Within GGA-PBEsol, tetragonal BaSrCaRuO6 (I-4, no. 82) is found to have a density of 5.567 g/cm³, a mean distance to the nearest neighbour of 2.091 Å, a lattice constant a of 5.750 Å, a lattice constant c of 8.339 Å, a mean distance from Ba to its 12 nearest neighbours of 2.918 Å and a mean distance from Sr to its 12 nearest neighbours of 2.911 Å.
Within r²SCAN, orthorhombic Zr2CB (Pmma, no. 51) is found to have a formation energy of -0.67 eV/atom.
Within GGA-PBEsol, ZrZnAg (I4mm) (remark: without LO-TO splitting) is found to have a highest zone-center phonon of 187 cm-1.
orthorhombic Hf3Ir6Zn2Ga (Immm, no. 71) was studied in r2SCAN+rVV10, where its density of states within about 0.4 eV of the Fermi level equals 0.264 states/eV per atom.
hexagonal Ti5MoN6 (P-62m, no. 189) was studied in r²SCAN, where its density of states within about 0.4 eV of the Fermi level equals 0.362 states/eV per atom, its spin polarisation near the Fermi level equals -1.75 % and its largest spin moment on one atom equals 0.563 μB.
Within GGA-PBEsol, rhombohedral RbAg2RhF6 (R-3, no. 148) is found to have an elastic constant C33 of 37.30 GPa, an elastic constant C44 of 14.03 GPa, a Poisson's ratio (Hill average) of 0.357, a longitudinal speed of sound in a polycrystal of 3.270 km/s, a transverse speed of sound in a polycrystal of 1.541 km/s and an elastic Debye temperature of 203.2 K.
Within r²SCAN, tetragonal ordered Zr0.5Ti0.5Ir3 (P4/mmm, no. 123) is found to have a density of states within about 0.2 eV of the Fermi level of 0.679 states/eV per atom.
rhombohedral Cs2PbSeSO8 (R3m, no. 160) was studied in r²SCAN (remark: doubtful: the cell and its end members may not have kept one structure), where its energy of mixing from Cs2PbSe2O8 and Cs2PbS2O8 in the R-3m structure equals 2.951 meV/atom.
triclinic In2AlGaB2P6 (P1, no. 1) was studied in PET-OMat-S (machine-learned potential), where its volume equals 18.9 Å³/atom.
Pt2SSe (P-4m2) was studied in PET-OMAD-S (machine-learned potential), where its volume equals 19.8 Å³/atom.
SnCl3Br (Pmn21) (at 4.5 GPa) was studied in HSE06+D3, where its volume equals 26.0 Å³/atom.
Within HSE, tetragonal LaSbO4 (I41/a, no. 88) is found to have a calculated smallest direct gap of 4.586 eV.